Calculated properties

Within r2SCAN, the N_i-S_Al defect pair (S off-center) in cubic Al in Fm3̄m, no. 225 (108-site supercell, N–S distance 3.15 Å, no shared host neighbors, N coordinated by 4 Al and S by 3 Al) is found to have an off-centre shift of sulfur relative to its lattice site of 0.76 angstrom.